DFT results

r²SCAN+U gives Mn₂O₅P (Pnma) a spin splitting between the valence band edges of 1.67 eV and an opposite-spin conduction band edge above the CBM of 1.97 eV. r²SCAN+rVV10 gives Cs₃La₃S₈U (R3̄m) a spin splitting between the valence band edges of 1.63 eV and an opposite-spin conduction band edge above the CBM of 0.65 eV. r²SCAN+U+rVV10 predicts that Br₈K₆V (Fm3̄m) has a spin splitting between the valence band edges of 1.74 eV and an opposite-spin conduction band edge above the CBM of 0.22 eV. r²SCAN+U gives As₂O₈PuTl (C2/m) a spin splitting between the valence band edges of 0.05 eV and an opposite-spin conduction band edge above the CBM of 0.53 eV.